Simulation summary

SnGeSi6O16 [C2/m, no. 12] was studied in r2SCAN meta-GGA, where its electron band mass equals 0.44 m₀.

Within DFT-LDA, SnSSe [P21/m, no. 11] is found to have an electron band mass of 0.29 m₀.

Within r2SCAN meta-GGA, Na6O2BrCl [Fm-3m, no. 225] is found to have an electron band mass of 0.35 m₀.

A sheet of B2CSe was studied in DFT (PBEsol), where its electron band mass equals 0.42 m₀.

Cd5SeTe4 [R3m, no. 160] was studied in DFT (PBE), where its electron band mass equals 0.07 m₀.

Within r2SCAN+D3(BJ), a 2D slab of MoW3S7Te [Cm, no. 8] (1 monolayer) is found to have an electron band mass of 0.38 m₀.

A 2D slab of GaInS2 [R3m, no. 160] (3 layers thick) was studied in r2SCAN+rVV10, where its electron band mass equals 0.22 m₀.

ZnMgSiGeO6 [R3, no. 146] was studied in DFT (PBE), where its electron band mass equals 0.31 m₀.